Computed values

| Formula | Space group | Case | Functional | Remark | Result |
|---|---|---|---|---|---|
| ε-tricobalt nitride | - | - | HSE | doubtful: the cell isn't fully relaxed | density of states N(E) averaged over approximately E_F ± 0.4 eV 0.206 states/eV per atom; spin polarization near E_F -70.35 %; max. atomic spin moment m_s 2.109 μB |
| Ta3WSe8 | - | neutral vacancy on the Ta sublattice (V_Ta) (site 1 of 3) in a sheet, 36-atom cell | HSEsol | - | work function Φ 5.65 eV |
| MnRhCoZn | F-43m | neutral Co on the Zn site (Co_Zn), 32-atom cell | optPBE-vdW | - | density of states N(E) averaged over approximately E_F ± 0.4 eV 1.209 states/eV per atom; spin polarization near E_F 14.06 %; M_tot per cell 34.22 μB; max. atomic spin moment m_s 3.120 μB |
| Au7Cd2Ga2 | C2/m | - | HSE | - | average volume per atom 18.7 Å3/atom |
| TaMo3Ge4Si4 | Pm | Ga at the Si position (Ga_Si) (next to 3 Ge, 3 Mo, 2 Si and 1 Ta), 6.25% Ga | HSE | - | density of states N(E) averaged over approximately E_F ± 0.4 eV 0.187 states/eV per atom |
| Rb2PdF3Cl | Amm2 | - | HISS | - | computed lowest direct band-gap energy E_dir 4.794 eV |
| Ta4PtNi | - | (101) film, about 8 Å thick, with Cu for the outermost Ni | GGA-PBEsol | - | work function Φ 4.49 eV |
| BaCu2GaS4 | I-42m | (100) surface, 6.3 Å film | r2SCAN+D3(BJ)-ATM+SOC | - | density of states N(E) averaged over approximately E_F ± 0.2 eV 0.770 states/eV per atom |
| Ta3Nb5C4N4 | Cm | P at the N position (P_N) (site 4 of 4), 1 in 12 | r²SCAN | - | substitution energy 2.76 eV |
| SrLaRu2Ge2 | P4mm | neutral Ru on the La site (Ru_La), 24-atom cell | GGA-PBEsol | - | density of states N(E) averaged over approximately E_F ± 0.4 eV 0.761 states/eV per atom |
| CaY2Au2AgIn3 | Imm2 | - | N12 | - | density of states N(E) averaged over approximately E_F ± 0.4 eV 0.464 states/eV per atom |
| shandite-type Pd3Tl2S2 | - | - | HSE | - | computed bandgap energy 0.00 eV |
| Ba2MgSbO6 | Fm-3m | P at the Sb position (P_Sb), 1 in 4 | HSE | doubtful: the average over energy may be far from the value at the Fermi level itself, and can even change the other way | density of states N(E) averaged over approximately E_F ± 0.4 eV 0.471 states/eV per atom |
| K2VFCl4 | P4/mmm | neutral vacancy on the vanadium sublattice (v_V), 32-atom cell, from the pure elements | r²SCAN | - | defect formation enthalpy ΔH_f 6.75 eV |
| (11-20) CoPdNi3 surface | R3m | 3.8 Å film | LDA | - | density of states N(E) averaged over approximately E_F ± 0.2 eV 1.765 states/eV per atom; max. atomic spin moment m_s 1.972 μB |
| Nb2Sn2S7Se | P3m1 | neutral S-on-Sn antisite (site 2 of 2), 36-atom cell | HSE06+D3(BJ) | - | density of states N(E) averaged over approximately E_F ± 0.4 eV 0.281 states/eV per atom |
| Ga8P3As2Sb3 | P3m1 | Ge at the Ga position (Ge_Ga) (next to 1 P and 3 Sb), 1 in 24 | HSE | - | substitution energy 1.31 eV |
| MgSn3 | I4/mmm | neutral vacancy on the Sn sublattice (V_Sn) (site 2 of 2), 32-atom cell, Mg-rich | BEEF-vdW | - | defect formation enthalpy ΔH_f 0.29 eV |
| Ti2Ge | I4/mcm | Al substituting for Ge, 1 in 8 | TM | - | density of states N(E) averaged over approximately E_F ± 0.4 eV 0.711 states/eV per atom |
| CaAu4Al8 | I4/mmm | - | HLE17 | - | density of states N(E) averaged over approximately E_F ± 0.4 eV 0.309 states/eV per atom |
| cesium hydrogen sulfide (CsHS) | I4/m | Cl at the S position (Cl_S), 1 in 8 | r²SCAN | - | length of lattice vector c 9.045 Å; mean dopant–nearest-neighbour distance 2.750 Å; change in cell volume per atom 0.278 % |
| CdZn4S2Se3 | R3m | - | r2SCAN+SOC | doubtful: it includes the strain energy of another functional's geometry | E_f -0.86 eV per atom |
| NiSbTe | P213 | (001) surface, 9.4 Å film | r²SCAN | - | work function Φ 4.53 eV |
| sodium azide (NaN3) | R-3m | (10-10)-oriented surface, 6.3 Å film | GGA-PBEsol | - | computed lowest direct band-gap energy E_dir 2.450 eV |